formula, case, method, remark, reaction energy with the separated reactants as the zero of energy [eV]
"Si(100)-(2×1), with one H on each dimer atom", "etch step F2(g) → F (on a further Si and a further Si) + F (on the site's own Si), with the surface's Si-Si and Si-Ge parted (the first reaction of F2 near the Si-Ge back bond of (*Ge)2(*GeH)SiH; Ge in place of three of the site's Si neighbours), 1.18 nm² cell", rev-vdW-DF2//r²SCAN+rVV10, not checked against measurements, -5.62